crystal & symmetry & system & method & remark & result \\
\hline
polar orthorhombic HfO$_{2}$ & Pca2$_{1}$ & $\mathrm{H_{i}}$, total magnetic moment 1 μB for q = 0 and 0 μB for q = -1, metastable configuration at q = 0 & DD-r2SCAN & one charge is never the lowest (negative U); such values missed their lab check & E$_{em}$^vert (e⁻ capture, initial q = 0) 1.39 eV; vertical optical transition energy for electron ionization at q = -1 5.78 eV; vertical emission energy for radiative capture of a hole by the defect in charge state -1 1.10 eV; optical ionization energy (vertical) for hole detrapping from charge 0 5.49 eV \\
GaN & - & $\mathrm{V_{N}}$–$\mathrm{In_{Ga}}$ complex, μ$_{tot}$(q = +2) = 1 μB, μ$_{tot}$(q = +1) = 0 μB & r2SCAN meta-GGA & one charge would lose its carrier to a band; such energies were too low in their lab check & E$_{em}$^vert (e⁻ capture, initial q = +2) 2.10 eV; optical ionization energy (vertical) for hole detrapping from charge +2 0.27 eV \\
β-Si$_{3}$N$_{4}$ & P6$_{3}$/m & $\mathrm{Y_{Si}}$, μ$_{tot}$(q = +1) = 2 μB, μ$_{tot}$(q = 0) = 1 μB & DD-r2SCAN & it has rearranged away from the named sites; such values missed their lab check & E$_{em}$^vert (e⁻ capture, initial q = +1) 5.09 eV; vertical optical transition energy for electron ionization at q = 0 6.91 eV; optical ionization energy (vertical) for hole detrapping from charge +1 1.87 eV \\
4H-SiC & - & $\mathrm{Be_{C}}$, at a cubic (k) C lattice site, total spin moment 1 μB in the -1 charge state and 0 μB in the -2 charge state & DD-r2SCAN & the same atoms are lower as another defect; such values missed their lab check & E$_{em}$^vert (e⁻ capture, initial q = -1) 0.67 eV; vertical optical transition energy for electron ionization at q = -2 1.52 eV; vertical emission energy for radiative capture of a hole by the defect in charge state -2 1.98 eV; optical ionization energy (vertical) for hole detrapping from charge -1 2.83 eV \\